DFT results

harmonic transition-state theory on optB88-vdW//rev-vdW-DF2 gives the reaction Ti(CH<sub>3</sub>)* + H* → Ti* + CH<sub>4</sub>* on N/Ti-terminated TiN(100) (remark: the same calculation in rev-vdW-DF2 missed its lab check on barriers; the saddle is only one stage's, and another may be higher; DFT didn't follow the whole path) a log10 of the backward rate constant in s⁻¹ (300 °C, per site at unit coverages) of 10.1. harmonic transition-state theory on r2SCAN+rVV10//rev-vdW-DF2 gives the reaction Co(CH2CCH2)(CO)3* → Co(CO)3* + CH2CCH2* on Co(0001) (remark: the same calculation in rev-vdW-DF2 missed its lab check on barriers; a ligand is bound by another atom than usual; the program warned about an electronic state; its magnetic state may differ from rev-vdW-DF2's) a log10 of the backward rate constant in s⁻¹ (300 °C, per site at unit coverages) of 7.5.